When the reaction SiMe2Cl2 → SiC2H6* + Cl* + Cl* (in which further bonds part too; SiMe2Cl2 = dichlorodimethylsilane) on clean Ru(0001) surface (1.01 nm² periodic slab model) is calculated with r2SCAN+rVV10, the net Bader charge of the reacting Ru atom at the TS is -0.04 e, the net Bader charge of the reacting Si atom at the TS is 2.74 e and the net Bader charge of the reacting Cl atom at the TS is -0.74 e.